Calculated properties

* O vacancy with added NH near the interface of amorphous Al2O3 on ZnO(11-20), 0.5 Å deep in a-Al2O3, measured from interface 1: DFT (r2SCAN) (remark: one site in one model; a lower structure may be missing; not checked against measurements) passivation reaction energy (negative = exothermic) with N2 and H2 molecules as reservoirs, EF at mid-gap of ZnO 1.06 eV, passivation reaction energy (negative if exothermic) from NH3, releasing H2 (Fermi level at mid-gap of ZnO) 2.05 eV